First-principles data

hydroxylated rutile SnO2(110) with 4.7 terminal OH and 4.7 μ-OH per nm², reaction O-H* + ZnMe2 → O-ZnMe* + CH4 (first ligand exchange), cell cross-section 1.29 nm² parallel to the surface / r2SCAN+rVV10 (remark: sensitive to the slab's thickness) / new Zn-O bond length in the product: 1.93 angstrom